Formula	System	Method	Remark	Result
silicon diffusing along a symmetric Σ3 (111)[1$\bar{1}$0] tilt boundary in FCC rhodium	-	PBEsol	the same calculation in r2SCAN missed its lab check	energy of substitutional Si above the most favourable Si configuration there 0.00 eV; energy of substitutional Si paired with an Rh-site vacancy, relative to the lowest-energy Si state there 1.74 eV
the aqueous cleavage of the Si-N bond of Si(NH2)2(OH)-N(SiH3)2 (a cluster model of silicon nitride) by H2F3⁻	3 further explicit waters, etchant at 1 mol/L, associative path	PBE0-D3(BJ)/SMD//B3LYP-D4	this method missed its lab check; the vibrations don't confirm a saddle	free energy of the Si–F bond-forming transition state TS3 relative to the isolated reactants at 25 °C -17.2 kJ/mol